First-principles data

Task: estimate the transition-state theory on rev-vdW-DF2//r2SCAN+rVV10 result for PH3 adsorbed on amorphous Si<sub>3</sub>N<sub>4</sub> with surface densities of 4.3 NH<sub>2</sub> and 4.3 NH per nm² (1.16 nm² cell) (remark: not checked against measurements; one patch of a glass that a learned potential made; the slab has a lower form).
Answer: Arrhenius activation energy of molecular desorption (250 °C) 0.20 eV, log10 of the rate constant of molecular desorption in s⁻¹ (150 °C) 12.5 and log10 of the rate constant of molecular desorption in s⁻¹ (250 °C) 13.0

Task: estimate the r2SCAN+rVV10 result for monoclinic (P21/c) HfO2 with Ce on 12.5% of the cation sites (clamped to the polar phase's (001) plane at +2% biaxial strain, in its own lowest orientation, one quasi-random Hf28Ce4O64 cell) (remark: not checked against measurements).
Answer: shortest edge of the pseudocubic cell 5.171 Å, middle edge of the pseudocubic cell 5.174 Å and longest edge of the pseudocubic cell 5.378 Å

Task: estimate the RPBE//rev-vdW-DF2 result for the reaction Ir(MeCp)(chd)* → Ir(cyclo[CH2CHCHCHCHCH])(MeCp)* + H* on Ir(111) (chd: 1,3-cyclohexadiene).
Answer: energy of the transition state relative to the gas-phase reactant 0.57 eV

Q: What does GGA-PBEsol give for monoclinic (P21/c) ZrO<sub>2</sub> with Ta on 3.12% of cation sites and N on 1.56% of anion sites (stress-free, one quasi-random Zr31TaO63N cell)?
A: The mean static permittivity (at fixed strain) is 20.9, the lowest principal static permittivity (at fixed strain) is 17.0, the middle principal static permittivity (at fixed strain) is 22.1 and the highest principal static permittivity (at fixed strain) is 23.7.

Task: estimate the r²SCAN result for K<sub>2</sub>Mg<sub>5</sub>Sn<sub>3</sub> (I4/mmm, #139).
Answer: lattice constant a 4.975 Å and lattice constant c 23.325 Å

Task: estimate the HSE result for Cu on Si's site in α-quartz SiO2 (P3221) (charge -1, spin 1, about C2 symmetry, nucleus: O with 1 Si at 1.58 Å and 1 Cu at 1.81 Å, 1.81 Å from the atom with the most spin, mean of 2 alike).
Answer: principal ¹⁷O hyperfine value (smallest in size) -3.47 MHz, principal ¹⁷O hyperfine value (middle in size) -9.51 MHz, principal ¹⁷O hyperfine value (largest in size) -36.9 MHz and core-polarization part of the isotropic ¹⁷O hyperfine coupling 10.9 MHz

Task: estimate the r2SCAN+rVV10//rev-vdW-DF2 result for an adlayer of atomic N on N-terminated ε-TaN(10-11) (1.12 nm² cell) (remark: not checked against measurements; the surface itself rearranges; at best metastable in rev-vdW-DF2; a forced packing, past saturation; may be far too high, as forms that rebuild the surface were set aside).
Answer: mean formation energy per adsorbate (12.5 per nm², against N2(g)) 0.95 eV

Task: estimate the rev-vdW-DF2 on r2SCAN+rVV10 geometries result for the reaction Si-O + HF → Si-F + H-O of one molecule with one Si-O bond in OSG (SiCOH) with one methyl group per Si atom (modeled as Si<sub>22</sub>C<sub>22</sub>O<sub>33</sub>H<sub>66</sub>) (at one 1.63 Å bond picked for a low product, with the attacked Si bonded to 3 O and 1 C, and the leaving O to 2 Si at an angle of 135° to the bond) (remark: not checked against measurements; the glass is a bond-switching model).
Answer: energy of the molecule beside the bond before it reacts (relative to the free gas and the empty glass) -0.09 eV

Task: estimate the harmonic transition-state theory on r2SCAN+rVV10//rev-vdW-DF2 result for the surface reaction Al(N(CH<sub>3</sub>)<sub>2</sub>)2F(ads) → Al(N(CH<sub>3</sub>)<sub>2</sub>)2(ads) + F(ads) on aluminum-terminated γ-TiAl(110) (remark: the same calculation in rev-vdW-DF2 missed its lab check on barriers; the slab's lower magnetic state isn't used).
Answer: log10 of the forward rate constant in s⁻¹ (200 °C) 5.0, log10 of the forward rate constant in s⁻¹ (300 °C) 6.5, log10 of the forward rate constant in s⁻¹ (400 °C) 7.5, log10 of the backward rate constant in s⁻¹ (300 °C, per site at unit coverages) 10.9 and log10 of the reaction probability per collision from the gas (300 °C) 0.0

Task: estimate the harmonic transition-state theory on rev-vdW-DF2 result for the reaction Ru(C6H6)(chd)* → Ru(C6H6)* + chd* on Ru(0001) precovered with 7.5 O per nm² (1.59 nm² cell, chd: 1,3-cyclohexadiene) (remark: this method missed its lab check on clean surfaces' barriers; may be too fast, as any rise to the separated fragments isn't counted).
Answer: log10 of the forward rate constant in s⁻¹ (200 °C) -25.2, log10 of the forward rate constant in s⁻¹ (300 °C) -18.5, log10 of the forward rate constant in s⁻¹ (400 °C) -13.8 and log10 of the reaction probability per collision from the gas (300 °C, if the layer doesn't block it) -24.1

Task: estimate the scalar-relativistic CCSD(T) result for an isolated pair of neutral Xe and Au atoms (lowest electronic state found, relative to the separate atoms) (remark: not checked against measurements; less sure, as one determinant describes the pair poorly).
Answer: interaction energy (0.8 Å apart) 906.8 eV and interaction energy (0.9 Å apart) 570.8 eV

Task: estimate the RPBE ΔSCF on r2SCAN+rVV10 geometries result for a C atom (in CO; bonded to O, and to Ni of the surface) of reacted Ni(CO)4 (split into C3NiO3 (on Ni and Si) and CO (on Ni)) on bare NiSi(010), in the setting Pnma, whose b is the shortest axis (coverage 0.89 per nm²) (remark: not checked against measurements; the thin slab distorts; the surface is metastable, as it has a lower form; other products may be lower).
Answer: core-level C 1s binding-energy shift (relative to C bonded to O and Ni in gaseous Ni(CO)4, after adding the adsorbate-free surface's work function) -3.11 eV